Computed values

PH2(ads) → PH(ads) + H(ads) on the Cu(111) surface by r2SCAN+rVV10//rev-vdW-DF2 (remark: the same calculation in rev-vdW-DF2 missed its lab check) => E_a from the adsorbed reactant 0.52 eV
nickel interstitial in amorphous La2O3, in the 0 charge state, mean over the most stable site of each cell by HSE06 on r2SCAN geometries (remark: not checked against measurements; a learned potential made the glass; charge or spin leaves the guest in some cells; the glass settled further in some cells) => solution energy (atomic Ni reference) -2.62 eV
hexagonal La2O3 in P-3m1, substitutional N on the O site next to substitutional Al on the La site, charge 0, spin 1/2, on the O site with 6 La at a mean 2.73 Å, about Cs symmetry, nucleus: Al with 4 O at 1.79 to 1.81 Å, part of the defect, 3.57 Å from the atom with the most spin by PBEsol on HSE06 geometries (remark: this charge is never the stable one) => ²⁷Al quadrupolar coupling constant 8.31 MHz, spin density integrated over the atom's Voronoi cell -0.001 electrons
HfZrO4 in Pc, Ga on Hf's site next to Sc on Hf's site, polar orthorhombic phase, Hf and Zr in alternate (001) planes, charge -1, spin 1/2, about C1 symmetry, nucleus: Hf with 7 O at 2.03 to 2.31 Å, 4.7 Å from the atom with the most spin by HSE06 hybrid DFT (remark: this charge is never the stable one; the isotropic part lacks core polarization) => ¹⁷⁷Hf Fermi contact hyperfine interaction 3.75 MHz, ¹⁷⁷Hf dipolar HFC A_dip (A∥ = A_iso + 2A_dip) 0.83 MHz
bare monoclinic ZrO2(001), ordered monolayer of the sulfonic acid C6H6O3S (R-SO3H → RSO3* + H*, R = phenyl, H* on a surface anion), 2.48 molecules per nm², 2 per cell by BEEF-vdW on rev-vdW-DF2 geometries (remark: not checked against measurements; the surface may rebuild to a lower form; includes a rearrangement of the surface) => monolayer formation energy per molecule from the uncoated substrate and the vapor (negative values favorable) -2.35 eV
α-quartz SiO2(0001) surface at a geminal hydroxyl coverage of 9.7 nm⁻², N atom (in C4H12N, which has no bond to the surface; bonded to 2 H and 2 C; donating 2 H bonds to O) of reacted HNEt2 (turned into C4H12N (with H from the slab, with no bond to the surface)), coverage 0.70 × 10¹⁴ cm⁻² by PBEsol ΔSCF on r2SCAN+rVV10 geometries (remark: not checked against measurements; other products may be lower) => core-level N 1s binding-energy shift (relative to N bonded to H and 2 C in gaseous HNEt2) 2.16 eV
Zr at the Σ9 (221)[1-10] symmetric tilt grain boundary in fcc Rh, one solute atom per 0.87 nm² by r2SCAN meta-GGA (remark: this method missed its lab check) => E_seg at the most favorable segregation site, relative to a substitutional site in bulk Rh (negative if bound) -0.41 eV
β-Ga2O3, substitutional C on the O site next to substitutional C on the O site, charge +1, at a 3-fold site of O, Ci symmetry, atom: one of the defect's two C, with 1 C and 2 Ga as neighbours by r2SCAN meta-GGA => highest local vibrational mode (LVM) frequency with only this atom allowed to move 1184 1/cm, Einstein wavenumber along the intermediate principal axis (all other atoms fixed) 596 1/cm, single-atom vibrational frequency in the softest direction with all other atoms frozen 404 1/cm
HfF3-NHHf(OH)3 + HF2⁻ reaction in water (Hf–N cleavage, cluster model of an oxidized Hf nitride surface), explicit solvation by 3 further H2O, 1 mol dm⁻³ etchant, mechanism in which the metal first coordinates the new ligand by PBE0-D3(BJ)/SMD//B3LYP-D4 (remark: this method missed its lab check; includes the metal's uptake of water; the metal may hold too few waters; forms with a further bridge, which can be much lower, were left out) => product-complex free energy at 25 °C, referenced to the free reactants -298.2 kJ mol⁻¹
a-InGaZnO4 surface at a coverage of 6.9 OH/nm², band of the Ga-O stretch of OH bonded to Ga and W (mixed with the antisymmetric W-F stretch of F bonded to W; Ga-F stretch of F bonded to Ga and W; one mode per cell) at the reacting site after the step O-H* + WF6 → O-WF5* + HF, cell area 1.2 nm² by r2SCAN+rVV10 (remark: one small patch, and a learned potential made the glass; the product may have lower forms) => average length of the stretching bonds 1.967 Å, longitudinal interatomic force constant (Cartesian IFC) of the bond 6.4 eV/Å², band composition (share of the assigned motion) 33 %
gas-phase conversion of SnCl2 to Sn(CH3S)Cl via protonolysis by CH3SH with release of HCl by ωB97M-V//ωB97X-D3(BJ) => H(products) − H(reactants) at 298 K 35.4 kJ mol⁻¹, Gibbs free energy of reaction at 100 °C and 1 bar 42.4 kJ mol⁻¹, Gibbs free energy of reaction at 200 °C and 1 bar 44.4 kJ mol⁻¹, Gibbs free energy of reaction at 300 °C and 1 bar 46.4 kJ mol⁻¹, Gibbs free energy of reaction at 400 °C and 1 bar 48.3 kJ mol⁻¹
thermal ALD of Ru on the Ru(0001) surface from alternating pulses of [RuCl2(CO)3]2 and B2H6, doses: 10 Pa for 2 s then 100 Pa for 10 s, with 5 s purges by a mean-field microkinetic model on rev-vdW-DF2 (worse than guessing on published processes) (remark: this model missed its lab check; the model has no sink for the precursor's carbon, so any that stays limits growth; unlimited, CVD-like growth from an endless supply of gas; growth counts as unlimited only by its amount, and may be saturated) => net Ru GPC at 200 °C 36 atoms/nm², net Ru GPC at 300 °C 40 atoms/nm²
(Na, In)-codoped ZnO in the rocksalt structure (16.7% and 16.7% of cation sites, respectively), σ = 0, single SQS configuration, Zn32Na8In8O48 by r2SCAN+rVV10 (remark: this method missed its lab check) => ΔE relative to wurtzite -57.2 meV per formula unit
In-doped layered hexagonal GaN (8.33% of cation sites, layers held flat), epitaxially strained to the (0001) plane of the wurtzite phase at +1% biaxial strain, single Ga44In4N48 SQS by GGA-PBEsol (remark: not checked against measurements) => energy difference from the wurtzite film, E − E_film(wurtzite) 495.3 meV per formula unit
3C-SiC, C on the Si site next to substitutional Al on the Si site, ground-state configuration in each charge state by r2SCAN meta-GGA (remark: not checked against measurements) => relaxation volume ΔV_rel of the 0 charge state -6.1 Å³, min. slope of formation energy vs. (001) biaxial tensile strain across orientational variants of the defect, charge 0 79 meV/%, max. slope of formation energy vs. (001) biaxial tensile strain across orientational variants of the defect, charge 0 136 meV/%, dE_f/dε for uniaxial stress ∥ [110] (ε > 0 in tension, q = 0, min. over orientations) 35 meV/%, highest slope of formation energy vs. tensile strain among defect orientations, uniaxial stress along [110], charge 0 91 meV/%
amorphous In-Zn-O with In:Zn = 5:1, O atom (neighbours In at 2.06 Å (which has 5 O), Zn at 2.10 Å (4 O), Zn at 2.15 Å (5 O), In at 2.29 Å (5 O); 2.8 Å from the defect) at an O vacancy (charge +2; the missing O was bonded to 2 In and 1 Zn; nearest metals Zn at 2.3 Å, In at 2.5 Å, In at 2.9 Å, Zn at 3.2 Å and In at 3.2 Å), 1 eV line broadening, absolute energy scale set by the measured peak of ZnO by r2SCAN with a full core hole (remark: such values missed their lab check; a learned potential made the glass) => oxygen K-edge photoabsorption onset (defined by σ reaching 0.25 Mb) 531.19 eV, centre of gravity of the oxygen K-edge X-ray absorption spectrum over 528–548 eV 538.30 eV, position of the 1st of 3 absorption peaks at the O K edge 533.1 eV, E_peak (O K-edge XAS, 2nd of 3 peaks) 540.2 eV, position of the 3rd of 3 oxygen K-edge X-ray absorption peaks 545.5 eV
Si, substitutional Be dopant, charge -1, spin 1/2, about Cs symmetry, nucleus: Si with 4 Si at 2.36 to 2.38 Å, 5.78 Å from the atom with the most spin, mean of 2 alike by r2SCAN on HSE06 geometries (remark: probably depends on the cell's size) => spin density integrated over the atom's Voronoi cell 0.031 electrons
gas-phase conversion of Mo(NH2)Cl3 to Mo(NH2)2Cl2 via protonolysis by NH3 with release of HCl by PW6B95-D3(BJ)//ωB97X-D3(BJ) (remark: the same calculation in ωB97M-V missed its lab check on transition metals' reaction enthalpies) => H(products) − H(reactants) at 298 K 59.9 kJ mol⁻¹
amorphous In-Zn oxide (In:Zn = 2:1), In atom (bonded to 5 O; 3.43 Å from the defect) at an O vacancy (charge +2; the missing O was bonded to 3 In; nearest metals In at 2.4 Å, In at 2.5 Å, Zn at 2.8 Å, In at 3.2 Å and In at 3.4 Å) by LAK on r2SCAN geometries (remark: such values missed their lab check, which had only other elements; a learned potential made the glass) => ¹¹⁵In quadrupole coupling C_Q (eQV_zz/h) 89 MHz
Si(001)/SiO2 interface, model 2, Si dangling bond (backed by three Si, a model of the Pb1 centre) near the interface, 1.1 Å into the Si from interface 2, total charge 0, reaction: Si• + HF → Si-F + H by RPBE (remark: one path at one site in one model; the released atom ends up bonded, not free; an end point may not be fully relaxed; not checked against measurements) => E_a,fwd 1.13 eV
SiH2I adsorbed on the CH3O-precovered Si-terminated NbSi2(10-12) surface (7.8 CH3O/nm²), surface cell area 1.53 nm² by RPBE//rev-vdW-DF2 (remark: the same calculation in rev-vdW-DF2 missed its lab check on clean surfaces; the surface itself rearranges; the layer rearranges into a higher form than its reference, and a lower one may exist; an adsorbed state may be short-lived; a bond is so stretched that an adsorbate may be little more than its pieces; the clean surface was searched harder than the layer) => E_ads − E_ads(clean surface), positive if weaker 2.22 eV
fluorinated wurtzite ZnO(10-10) slab, 11.9 F per nm², surface Zn atom (bonded to 2 O and F, and to Cl of the adsorbate; 1.2 Å below the adsorbate-free surface's top heavy atom) beside reacted SiH2Cl2 (split into ClFH2Si (with F from the slab, with no bond to the surface) and Cl (on Zn)), coverage 0.75 × 10¹⁴ cm⁻² by r2SCAN ΔSCF on r2SCAN+rVV10 geometries (remark: its lab check passed, but had no case like this; the surface is metastable, as it has a lower form; other products may be lower) => Zn 2p3/2 BE shift from the substrate signal 0.35 eV, Zn 2p3/2 CLS in the initial-state approximation, relative to the substrate peak -0.11 eV, final-state contribution to the Zn 2p3/2 core-level shift relative to the substrate peak 0.46 eV
amorphous In-Ga-O with In:Ga = 1:5, Ga atom (bonded to 4 O; 1.89 Å from the defect) at an O vacancy (charge +2; the missing O was bonded to 3 Ga; nearest metals Ga at 1.8 Å, Ga at 1.9 Å, Ga at 3.3 Å, Ga at 3.5 Å and Ga at 3.6 Å) by r2SCAN meta-GGA (remark: not checked against measurements; a learned potential made the glass; includes a lasting rearrangement of the glass; without the cell's charged background, about 0.2 eV higher per unit of positive charge; with the core hole its sign may differ) => initial-state chemical shift of the Ga 1s binding energy from its mean in the defect-free film 0.72 eV, Ga 1s binding energy shift in the initial-state approximation, relative to the same atom without the defect 0.36 eV
the aqueous cleavage of the Si-N bond of Si(NHSiH3)F2-NHSiH3 (a cluster model of silicon nitride) by two HF, 3 further explicit waters, etchant at 1 mol/L, its parts already together, associative path by r2SCAN-D4/SMD//B3LYP-D4 (remark: this method missed its lab check; ωB97M-V's Si-N barriers are far below those from measured etch rates) => free energy of activation ΔG_act (25 °C, max. rise from reactants or any prior minimum) 42.7 kJ mol⁻¹, per-bond log10 TST rate (rate in s⁻¹) for 1 M preassociated etchant at T = 25 °C 5.3
tetragonal rutile SnO2, substitutional Pd on the Sn site, charge +1, spin 1/2, about C2v symmetry, nucleus: Sn with 6 O at 2.05 to 2.10 Å, 5.49 Å from the atom with the most spin, mean of 2 alike by HSE06 hybrid DFT (remark: the isotropic part lacks core polarization) => principal ¹¹⁹Sn hyperfine coupling constant of smallest magnitude 7.42 MHz, ¹¹⁹Sn hyperfine A-tensor eigenvalue with the second-largest absolute value 8.05 MHz, largest-magnitude ¹¹⁹Sn A-tensor principal component 9.42 MHz
Pt2Si in I4/mmm, stretched along [001], otherwise unconstrained by GGA-PBEsol => true tensile stress at 15% strain 20.8 GPa
the reaction Co(acac)3(g) + Si2H6(g) → CoSi2(s) + 3 CH3CCH(g) + 6 CO(g) + 15/2 H2(g), acac: acetylacetonate by ωB97M-V with measured sublimation enthalpies and rev-vdW-DF2's formation energy of the solid (remark: this method missed its lab check) => enthalpy of reaction at 298 K 9.25 eV
clean cubic TaN(100) in a distorted geometry, Cl atom (bonded to Zr, and to Ta of the surface; one of 4 alike) of intact adsorbed ZrCl4, coverage 0.65 × 10¹⁴ cm⁻² by RPBE ΔSCF on r2SCAN+rVV10 geometries (remark: not checked against measurements; the thin slab distorts; the surface is metastable, as it has a lower form; the slab is probably too thin, so it may be 0.4 eV off) => ΔBE(Cl 2p3/2) vs. Cl bonded to Zr in ZrCl4(g) (adsorbate-free surface work function Φ added) -3.08 eV
Cd-substituted wurtzite ZnS (33.3% cation-site substitution), fully relaxed, single Zn32Cd16S48 SQS, single domain by GGA-PBEsol (remark: not checked against measurements) => elastic constant C11 109 GPa, elastic constant C12 56 GPa, elastic constant C13 46 GPa, elastic constant C33 127 GPa, elastic constant C44 23 GPa
4-layer GaSe stack with AbbA BccB AbbA BaaB stacking, stacking listed bottom to top, anions in uppercase by rev-vdW-DF2 with spin-orbit coupling (remark: not checked against measurements) => computed energy band gap 1.01 eV
(2×2) reconstruction of clean GaAs(111)A, reaction Ga(C2H5)3(g) → Ga(C2H5)2* + C2H5* (dissociative adsorption; Ga(C2H5)2 goes to the As atom and C2H5 to the Ga atom) at two bonded surface atoms (bare Ga and bare As), 1.66 nm² surface cell by transition-state theory on r2SCAN+rVV10 (remark: this method missed its lab check on barriers) => log10 k (s⁻¹) for barrier crossing from the adsorbed state, 400 °C 11.3, log10 k (s⁻¹) for barrier crossing from the adsorbed state, 550 °C 11.4, log10 k (s⁻¹) for barrier crossing from the adsorbed state, 700 °C 11.5
S at the Σ5 (001) twist grain boundary in bcc Mo, substituting for Mo 0.4 Å from the boundary plane, one solute atom per 0.99 nm² by r2SCAN meta-GGA (remark: this method missed its lab check) => ΔE_seg (bulk Mo substitutional reference, negative = exothermic segregation) -2.13 eV